formula  space group  system  functional  remark  result
cubic Ti3Pt  Pm-3n  substitutional W impurity at the Pt site, 1-in-8 replacement  r2SCAN+D3(BJ)  -  electronic DOS in a window of about ±0.4 eV centered on the Fermi energy 1.176 states/eV per atom
tetragonal In2Cu2BiSb  P-4m2  -  LDA  doubtful  electronic DOS in a window of about ±0.4 eV centered on the Fermi energy 0.506 states/eV per atom
tetragonal BaPt2Zn4  P42/mnm  substitutional Au impurity at the Pt site, 1-in-8 replacement  LDA  -  electronic DOS in a window of about ±0.4 eV centered on the Fermi energy 0.308 states/eV per atom
tetragonal HfZr3NbN5  I4mm  -  PBEsol  doubtful  electronic DOS in a window of about ±0.4 eV centered on the Fermi energy 0.358 states/eV per atom
tetragonal TiNbCN  I41md  substitutional Ta impurity at the Nb site, 1-in-8 replacement  LDA  -  electronic DOS in a window of about ±0.4 eV centered on the Fermi energy 0.350 states/eV per atom
tetragonal BaMg2AuZn  I4mm  -  HSE06  -  electronic DOS in a window of about ±0.4 eV centered on the Fermi energy 0.563 states/eV per atom
tetragonal ZrCo2BSi  I4mm  substitutional C impurity at the B site, 1-in-5 replacement  r2SCAN  doubtful: the average over energy may be far from the value at the Fermi level itself, and can even change the other way  electronic DOS in a window of about ±0.4 eV centered on the Fermi energy 0.467 states/eV per atom
monoclinic Y3Ni8Ga  Cm  neutral antisite Ga on the Y sublattice (next to 1 Ga, 12 Ni and 3 Y), supercell size: 36 atoms  PBEsol  doubtful: it relaxed to a cell whose proportions differ from the given one's by over 8%  electronic DOS in a window of about ±0.4 eV centered on the Fermi energy 0.793 states/eV per atom
rhombohedral Hf4MoC3N2  R-3m  -  PBEsol  -  electronic DOS in a window of about ±0.4 eV centered on the Fermi energy 0.258 states/eV per atom
Pd2Se3  R-3c  Te substituting for Se, 1 in 24  r2SCAN+SOC  -  electronic DOS in a window of about ±0.4 eV centered on the Fermi energy 0.515 states/eV per atom
tetragonal Sn2HgS3  I4/mmm  neutral antisite S on the Sn sublattice, supercell size: 30 atoms  r2SCAN+SOC  -  electronic DOS in a window of about ±0.4 eV centered on the Fermi energy 0.311 states/eV per atom
trigonal Fe2Si  P-3m1  -  SCAN+rVV10  doubtful  electronic DOS in a window of about ±0.4 eV centered on the Fermi energy 0.350 states/eV per atom; spin polarization ratio near the Fermi energy 37.80 %; largest local spin magnetic moment μ_spin 2.758 μB
Au3Cu  Pm-3m  Ag substituting for Au, 1 in 24  PBEsol  -  electronic DOS in a window of about ±0.4 eV centered on the Fermi energy 0.296 states/eV per atom
monoclinic Mg2Pd3Bi  C2/m  -  LDA  -  electronic DOS in a window of about ±0.4 eV centered on the Fermi energy 0.338 states/eV per atom
hexagonal Sc10Ga3Sb3  P-62m  neutral antisite Ga on the Sb sublattice, supercell size: 32 atoms  HSE06  -  electronic DOS in a window of about ±0.4 eV centered on the Fermi energy 0.469 states/eV per atom
orthorhombic Sr2CuO3  Immm  substitutional Cd impurity at the Sr site, 1-in-10 replacement  vdW-DF-C09  -  electronic DOS in a window of about ±0.4 eV centered on the Fermi energy 0.129 states/eV per atom
Pd9AgBi2  P4/mmm  neutral Pd-on-Bi antisite, 24-atom cell  PBEsol  -  electronic DOS in a window of about ±0.4 eV centered on the Fermi energy 0.885 states/eV per atom
hexagonal YRh3B2  P6/mmm  substitutional S impurity at the B site, 1-in-12 replacement  HSE12s  -  electronic DOS in a window of about ±0.4 eV centered on the Fermi energy 0.269 states/eV per atom
tetragonal HfPd14Ag  P4/mmm  neutral Pd-site vacancy (site 3 of 5), supercell size: 32 atoms  optB86b-vdW  -  electronic DOS in a window of about ±0.4 eV centered on the Fermi energy 1.170 states/eV per atom
triclinic LaO2  P-1  substitutional Cl impurity at the O site (site 3 of 3), 1-in-18 replacement  r2SCAN+rVV10  -  electronic DOS in a window of about ±0.4 eV centered on the Fermi energy 0.646 states/eV per atom
cubic Mo3Al2C  P4132  substitutional Ge impurity at the C site, 1-in-4 replacement  HISS  -  electronic DOS in a window of about ±0.4 eV centered on the Fermi energy 0.416 states/eV per atom
tetragonal ordered Zr0.25Ti0.75Fe  P4/mmm  neutral Fe-site vacancy, supercell size: 32 atoms  HSEsol  -  electronic DOS in a window of about ±0.4 eV centered on the Fermi energy 0.204 states/eV per atom
trigonal TaNb3V2C3  P3m1  neutral C-site vacancy (next to 3 Ta and 3 V), supercell size: 36 atoms  r2SCAN+rVV10+SOC  -  electronic DOS in a window of about ±0.4 eV centered on the Fermi energy 0.587 states/eV per atom
orthorhombic LaIr2SnSb  Cmme  substitutional Ga impurity at the Sn site, 1-in-6 replacement  r2SCAN+SOC  -  electronic DOS in a window of about ±0.4 eV centered on the Fermi energy 0.562 states/eV per atom
monoclinic Fe2CoNi  Cm  neutral antisite Fe on the Ni sublattice, supercell size: 36 atoms  r2SCAN+rVV10  -  electronic DOS in a window of about ±0.4 eV centered on the Fermi energy 0.840 states/eV per atom; spin polarization ratio near the Fermi energy -66.91 %; total spin magnetic moment of the cell 74.82 μB; largest local spin magnetic moment μ_spin 3.038 μB
trigonal Ca3Pt2In3  P31m  substitutional Pd impurity at the Pt site, 1-in-6 replacement  mBEEF  -  electronic DOS in a window of about ±0.4 eV centered on the Fermi energy 0.518 states/eV per atom
orthorhombic LaYNiCu  Amm2  neutral Y-site vacancy, supercell size: 24 atoms  r2SCAN  -  electronic DOS in a window of about ±0.4 eV centered on the Fermi energy 0.782 states/eV per atom
Y4Ni3Bi8  P-4m2  neutral Bi-on-Ni antisite (site 3 of 3), 30-atom cell  r2SCAN+rVV10  doubtful  electronic DOS in a window of about ±0.4 eV centered on the Fermi energy 0.471 states/eV per atom
tetragonal SrPd2GeP  I4mm  substitutional Li impurity at the Pd site, 1-in-10 replacement  r2SCAN  -  electronic DOS in a window of about ±0.4 eV centered on the Fermi energy 0.411 states/eV per atom
orthorhombic Hf10Zn4AlGa  Cmmm  -  r2SCAN  -  electronic DOS in a window of about ±0.4 eV centered on the Fermi energy 0.765 states/eV per atom; alloy formation enthalpy from the I4/mmm parent compounds Hf5Zn2Al and Hf5Zn2Ga 0.479 meV/atom
tetragonal Mg3CdTa2Pd18  I4mm  -  HSE06  -  electronic DOS in a window of about ±0.4 eV centered on the Fermi energy 0.440 states/eV per atom
tetragonal Ti2Mn2Rh2GaAl  P-4m2  neutral Ga-site vacancy, supercell size: 32 atoms  r2SCAN  doubtful: the cells may be in different spin or electronic states, so their differences needn't come from the stated change  electronic DOS in a window of about ±0.4 eV centered on the Fermi energy 0.390 states/eV per atom; spin polarization ratio near the Fermi energy 42.92 %; total spin magnetic moment of the cell 13 μB; largest local spin magnetic moment μ_spin 3.741 μB